Q: What does PBEsol give for InGaNAs (R3m) (+1.5% axial strain in the [112̄0] direction)?
A: The average volume per atom is 18.8 Å³ per atom.

Task: estimate the PBE result for Li8VO6 (R-3).
Answer: enthalpy of formation -2.01 eV/atom

Task: estimate the PBEsol result for TiMoN₂ (P6₃/mmc) (pressure: 8 GPa) (remark: without LO-TO splitting).
Answer: highest phonon wavenumber at q = 0 (without LO–TO splitting) 650 cm⁻¹

Q: What does PBEsol give for Fe₃Ni₃AlSb (Amm2) (under biaxial strain of -1.5% in the (001) plane)?
A: The near-Fermi-level density of states (DOS, window half-width ≈ 0.2 eV) is 0.776 states/eV per atom, the spin polarization near E_F is -26.23 %, the largest atomic spin magnetic moment is 1.978 μB, the energy difference ΔE with respect to the unstrained lattice is 5.790 meV per atom and the average in-plane normal stress (+ tensile, − compressive) is -5.206 GPa.

Q: What does MACE-MPA-0 (machine-learned potential) give for TaVH (Cm)?
A: The average volume per atom is 11.5 Å³ per atom.

Task: estimate the PBE result for RuNi₃Ge₃Si (Pm) (under biaxial strain of -2.4% in the (001) plane).
Answer: average volume per atom 13.4 Å³ per atom

Task: estimate the PBE result for NaNO₃ (R32).
Answer: unit-cell edge length a 5.122 Å, lattice parameter c 8.894 Å, crystallographic density D_x 2.095 g/cm3, mean nearest-neighbour (NN) spacing 1.507 Å, shortest O–neighbor distance in the first coordination shell 1.268 Å and longest O bond length in the first coordination shell 1.268 Å
Experimentally, NaNO3 (soda niter, R-3c) has a density of 2.2606 g/cm³ (X-ray).

Q: What does PBEsol give for RePtNiGa (F4̄3m) (remark: not the ground state)?
A: The near-Fermi-level density of states (DOS, window half-width ≈ 0.2 eV) is 1.223 states/eV per atom, the Fermi velocity averaged over the Fermi surface is 2.455 10⁵ m/s and the largest atomic spin magnetic moment is 0.000 μB.

Q: What does SevenNet-l3i5 (machine-learned potential) give for MgCdZn₂O₄ (P1) (P1 atomic arrangement with 73% mixed pairs)?
A: The enthalpy of formation is -1.61 eV/atom.

Q: What does LDA give for SiC (Pmma)?
A: The min. optical phonon freq. at Γ (imag. as negative) is 250.0 cm⁻¹.

Task: estimate the PBE result for SiGe7 (P3m1).
Answer: enthalpy of formation 0.02 eV/atom

Q: What does PET-OMat-S (machine-learned potential) give for Rb₂LiBiCl₆ (P4/mmm)?
A: The average volume per atom is 32.4 Å³ per atom.